Fe3Co2Pt7Ni2 [P4/mmm], Al substitutional on Pt (next to 8 Co and 4 Pt), 14.3% Al doping by HSE -> density of states within about 0.4 eV of the Fermi level 0.361 states/eV per atom, spin polarisation near the Fermi level -39.75 %, net spin moment of the cell 18.37 μB, largest spin moment on one atom 3.562 μB
CrMnPd6 [P4/mmm], Re substitutional on Mn, 1/4 substitution by r²SCAN+rVV10 -> density of states within about 0.4 eV of the Fermi level 0.976 states/eV per atom, spin polarisation near the Fermi level 32.62 %, net spin moment of the cell 26.86 μB, largest spin moment on one atom 4.306 μB